DFT results

AlSb [Cmcm], +3% uniaxial strain along [010] | r2SCAN+D3(BJ)+SOC (remark: doubtful: it relaxed to a cell whose proportions differ from the given one's by over 8%) | average DOS within approximately ±0.2 eV of the Fermi level: 0.382 states/eV per atom | E_strained − E_unstrained: 1.880 meV atom⁻¹ | uniaxial normal stress (compression negative): 1.133 GPa
WGeSi [I4mm], (001) biaxial strain, ε = -0.75% | LAK | average DOS within approximately ±0.2 eV of the Fermi level: 0.085 states/eV per atom | E_strained − E_unstrained: 2.538 meV atom⁻¹ | average in-plane stress (tensile positive): -3.710 GPa